Calculated properties

With hybrid DFT (HSE06), we obtain for Zn2V3O8 in C2/m a lattice parameter a of 10.44 Å, a unit cell dimension b of 5.680 Å and a c-axis length of 4.936 Å.
Calculations on H substituting for O (next to 1 Au and 2 Mn) in MnAuO3 in P-1 (1 in 18) with GAM (remark: not the ground state) yield a net spin magnetization integrated over the cell of 25 Bohr magnetons and a max. atomic spin moment ms of 4.343 Bohr magnetons.
Calculations on a Pt-for-Ni substitution (4-fold site) in tetragonal AuNi5Te8 in I-4m2 (substituted fraction x = 1/10) with r2SCAN+rVV10 yield an energy of substitution of -0.29 eV.
Calculations on tetragonal Ba2Pt2InPbGe4 in P4mm with hybrid DFT (HSE06) yield a theoretical Eg of 0.00 eV.
With DFT (r2SCAN), we obtain for a neutral Hg-on-Te antisite (site 6 of 7) in Cd5Hg2Te7 in Cm (42-atom cell, from the pure elements) a defect formation energy of 2.98 eV.
With HSE06+D3(BJ), we obtain for trigonal InGaGe2Te6 in P312 a theoretical Eg of 0.52 eV.
Calculations on a monoclinic Ti2WCu4Al(010) slab in P2_1/m (8.4 Å thick layer) with HISS yield a work function Φ of 3.73 eV.
Calculations on a triclinic Ti2TaNb3(010) slab in P-1 (5.3 Å thick layer) with PET-OMAD-S (machine-learned potential) yield a γ_surf of 2.31 J m-2.
Calculations on orthorhombic IrPb in Cmcm with vdW-DF-C09 yield an average DOS within approximately ±0.4 eV of the Fermi level of 0.614 states/eV per atom.
Calculations on a neutral H interstitial in Hf2Zr3Sb3 in P63/mcm (32-atom cell) with hybrid DFT (HSE06) yield an average DOS within approximately ±0.4 eV of the Fermi level of 0.590 states/eV per atom.
Calculations on rhombohedral BeCd3Te3Se in R3m with DFT (r2SCAN) yield a speed of sound (shear waves, polycrystal) of 1.825 km/s and a θD^el of 195.8 K.
Calculations on a Sb-for-Te substitution in trigonal Ti3S5Te in P3m1 (substituted fraction x = 1/4) with HISS yield an average DOS within approximately ±0.4 eV of the Fermi level of 0.218 states/eV per atom.